Calculated properties

crystal	system	method	remark	reactive adsorption energy from the gas (negative if exothermic) [eV]
adsorbed XeF2 on a dried amorphous SiO2 surface having strained, exposed Si atoms and 1.4 free OH groups per nm²	coverage 0.69 per nm², reacted: split into XeF (on O) and F (on Si), 1 Xe-F bond opened	r²SCAN+rVV10	this method missed its lab check; one small patch, and a learned potential made the glass; the surface is metastable, as it has a lower form; other products may be lower	-3.37
RuO4 on Si(100)-(2×1) where every dimer carries one OH on one atom and one H on the other, the OH always on the same side of the row	coverage 0.85 per nm², reacted: split into RuO2 (on Si) and 2 × O (on Si), 2 Ru-O bonds opened	rev-vdW-DF2//r²SCAN+rVV10	not checked against measurements; other products may be lower	-6.75